First-principles data

Q: What does r2SCAN give for Cu6Ge (R-3m)?
A: The theoretical density is 8.97 g cm⁻³, the E_hull (compound itself excluded from the hull) is 35 meV/atom, the atomisation energy per atom is 3.86 eV/atom and the density of states at the Fermi level is 0.27 per eV per atom.

Q: What does r2SCAN+rVV10 give for TlSc4S6 (Cmcm)?
A: The shear modulus of elasticity is 37 GPa and the Young's modulus is 94 GPa.

Task: estimate the OFR2 result for Mn3FeCo4 (P4/mmm).
Answer: formation energy from the elements -0.1 eV/atom

Q: What does HSE06 give for Tl3LaO6 (P21/m)?
A: The computed energy band gap is 1.2 eV.

Task: estimate the HSE06 result for La2ZnSnO6 (P2_1/c).
Answer: computed energy band gap 4.7 eV

Q: What does r2SCAN give for LaMn16Rh15Si16 (Cm)?
A: The V/N is 14 Å^3/atom.

Q: What does r2SCAN give for Fe5Ni3 (P4/mmm)?
A: The V/N is 11 Å^3/atom.

Task: estimate the r2SCAN result for Cu2NiSnO4 (C2/m).
Answer: formation energy from the elements -1.2 eV/atom

Q: What does r2SCAN+rVV10 give for Bi3In4S10 (P-1)?
A: The formation energy from the elements is -0.6 eV/atom.

Task: estimate the r2SCAN result for Sr2Co3O8 (R-3m).
Answer: formation energy from the elements -1.7 eV/atom

Q: What does HSE06 give for Mg3Ta2O8 (C2/c)?
A: The computed energy band gap is 6.3 eV.

Q: What does r2SCAN+rVV10 give for Y3Ga5 (Pnma)?
A: The theoretical density is 6.13 g cm⁻³, the E_hull (compound itself excluded from the hull) is 26 meV/atom, the atomisation energy per atom is 4.28 eV/atom and the density of states at the Fermi level is 0.46 per eV per atom.

Task: estimate the HSE06 result for Lu2MoO6 (C2/c).
Answer: static dielectric constant ε0 18

Task: estimate the the study of adsorption in HSE06 (starting from r2SCAN+rVV10's structures) result for the (0001) surface of CsTbS2 (P63/mmc).
Answer: HSE06 adsorption energy of CO -0.21 eV

Task: estimate the the study of a defect (r2SCAN, against HSE06's band edges) result for Be-site Na (Na_Be) in BeSnAsP (Cc).
Answer: energy of formation of the defect with the Fermi energy at the gap centre, in the growth limit that favours it 2.24 eV

Task: estimate the r2SCAN result for CaPtCd (Pnma).
Answer: theoretical density 8.72 g cm⁻³, E_hull (compound itself excluded from the hull) -19 meV/atom, atomisation energy per atom 3.74 eV/atom and density of states at the Fermi level 0.34 per eV per atom